intermetallic RhCuAl4 (I422), +1% [001] uniaxial strain; PET-OMAD-S (machine-learned potential); energy relative to the unstrained cell 0.596 meV/atom; uniaxial stress, positive in tension 1.251 GPa
intermetallic BaSrBi (I4/mmm), under biaxial strain of +2% in the (001) plane, other dimensions fixed; SevenNet-0 (machine-learned potential); energy relative to the unstrained cell 3.260 meV/atom; mean in-plane stress, positive in tension 0.579 GPa
Mo2SSe2Te (P3m1), (0001) biaxial strain, ε = +0.75%; PET-MAD-S 1.6+D3(BJ) (machine-learned potential); energy relative to the unstrained cell 1.147 meV/atom; mean in-plane stress, positive in tension 1.215 GPa
potassium tantalum niobium oxide K2TaNbO6 (P4/mmm), under +5.4% shear between [001] and [100]; LDA; energy relative to the unstrained cell 11.06 meV/atom; shear stress 5.353 GPa
Hf3VCN3 (I4mm), (001) biaxial strain, ε = +0.5%; PET-OMat-S (machine-learned potential); energy relative to the unstrained cell 0.972 meV/atom; mean in-plane stress, positive in tension 2.709 GPa
Cd2ZnS2Se (I-4m2), -0.5% biaxial strain in the (001) plane; WC; energy relative to the unstrained cell 0.233 meV/atom; mean in-plane stress, positive in tension -0.288 GPa
tin bismuth telluride SnBi4Te7 (P-3m1), (0001) biaxial strain, ε = -0.75%; LDA; energy relative to the unstrained cell 0.808 meV/atom; mean in-plane stress, positive in tension -0.535 GPa
ordered W0.5Mo0.5O3 (I4/mmm), under biaxial strain of +1.5% in the (100) plane, other dimensions fixed; SevenNet-l3i5 (machine-learned potential); energy relative to the unstrained cell 9.310 meV/atom; mean in-plane stress, positive in tension 6.689 GPa
Zn7S4Se3 (R3m), (0001) biaxial strain, ε = +2.4%; Stillinger-Weber (force field); energy relative to the unstrained cell 9.913 meV/atom; mean in-plane stress, positive in tension 3.117 GPa
ordered Ge0.0625Si0.9375 (Amm2), (010) biaxial strain, ε = -2.4%; Tersoff (force field); energy relative to the unstrained cell 14.60 meV/atom; mean in-plane stress, positive in tension -5.010 GPa
ordered ZnSe0.5Te0.5 (R3m), +2% [0001] uniaxial strain; r2SCAN; energy relative to the unstrained cell 2.610 meV/atom; uniaxial stress, positive in tension 1.848 GPa
W2S3Se (Cm), +2% biaxial strain in the (100) plane; GFN1-xTB (tight binding); energy relative to the unstrained cell 9.640 meV/atom; mean in-plane stress, positive in tension 4.306 GPa
indium gallium nitride InGa2N3 (Cm), under biaxial strain of +3% in the (001) plane, other dimensions fixed; PET-OMat-S (machine-learned potential); energy relative to the unstrained cell 24.26 meV/atom; mean in-plane stress, positive in tension 9.222 GPa
3C-SiC (F-43m), -1% biaxial strain in the (111) plane; PBEsol; energy relative to the unstrained cell 3.961 meV/atom; mean in-plane stress, positive in tension -6.172 GPa
Fe2Co2PtNi (P4mm), +3.6% biaxial strain in the (001) plane; PBE (remark: doubtful); energy relative to the unstrained cell 15.21 meV/atom
chromium vanadate-III, under biaxial strain of +2.4% in the (010) plane, other dimensions fixed; PET-OMat-S (machine-learned potential) (remark: not the ground state); energy relative to the unstrained cell 11.06 meV/atom; mean in-plane stress, positive in tension 5.743 GPa
rutile-type zirconia, (001) biaxial strain, ε = +1.2%; PET-MAD-S 1.6 (machine-learned potential); energy relative to the unstrained cell 3.623 meV/atom; mean in-plane stress, positive in tension 3.773 GPa
Bi3Sb3SeS2Te6, 2D form, in-plane strain: -1.6%, biaxial; PBE+D3(BJ); energy relative to the unstrained cell 4.152 meV/atom; mean in-plane stress, positive in tension -1.389 N/m
ScIn2GaO6 (R3), -3.6% biaxial strain in the (0001) plane; r2SCAN+D3(BJ); energy relative to the unstrained cell 36.40 meV/atom; mean in-plane stress, positive in tension -14.38 GPa
ordered Sn0.5Ge0.5 (R3m), (0001) biaxial strain, ε = -0.8%; GFN1-xTB (tight binding); energy relative to the unstrained cell 1.017 meV/atom; mean in-plane stress, positive in tension -0.760 GPa
tetragonal barium peroxide (I4/mmm), (110) biaxial strain, ε = -1%; vdW-DF-cx; energy relative to the unstrained cell 1.748 meV/atom; mean in-plane stress, positive in tension -1.761 GPa
ordered SnS1.25Se0.75 (P3m1), (0001) biaxial strain, ε = -3%; LDA; energy relative to the unstrained cell 20.39 meV/atom; mean in-plane stress, positive in tension -4.974 GPa
lanthanum yttrium nitride LaYN2 (C2/m), under +0.75% shear between [010] and [001]; PBE; energy relative to the unstrained cell 0.252 meV/atom; shear stress 0.641 GPa
intermetallic LiPt7 (Fm-3m), +1.6% [110] uniaxial strain; PET-OMat-S (machine-learned potential); energy relative to the unstrained cell 2.069 meV/atom; uniaxial stress, positive in tension 2.610 GPa
MgCdZn2O4 (Amm2), +1.5% uniaxial strain along [010], other dimensions held; MACE-MPA-0+D3(BJ) (machine-learned potential); energy relative to the unstrained cell 1.189 meV/atom; uniaxial stress, positive in tension 1.844 GPa
strontium hafnium titanium oxide Sr2HfTiO6 (Pmm2), (100) biaxial strain, ε = -3%; PBEsol; energy relative to the unstrained cell 28.74 meV/atom; mean in-plane stress, positive in tension -12.69 GPa
C15 LuNi2, -1.6% [001] uniaxial strain; PET-OMAD-S (machine-learned potential); energy relative to the unstrained cell 1.387 meV/atom; uniaxial stress, positive in tension -1.960 GPa
scandium copper indium oxide ScCu2InO4 (P-3m1), (0001) biaxial strain, ε = +3%; PBEsol; energy relative to the unstrained cell 12.53 meV/atom
thortveitite-type indium disilicate, +1.2% [100] uniaxial strain; PET-OMat-S (machine-learned potential); energy relative to the unstrained cell 0.999 meV/atom; uniaxial stress, positive in tension 2.143 GPa
Hf4Sn2SiGeO16 (Pmmm), -1% [010] uniaxial strain; PET-OMat-S (machine-learned potential); energy relative to the unstrained cell 1.185 meV/atom; uniaxial stress, positive in tension -3.208 GPa
intermetallic IrCoAl2 (P4/mmm), +2.4% [100] uniaxial strain; CHGNet 0.3.0 (machine-learned potential); energy relative to the unstrained cell 2.337 meV/atom; uniaxial stress, positive in tension 2.327 GPa
Tl3SbS3 (R3m), +0.75% [11-20] uniaxial strain; SevenNet-0 (machine-learned potential); energy relative to the unstrained cell 0.011 meV/atom; uniaxial stress, positive in tension 0.017 GPa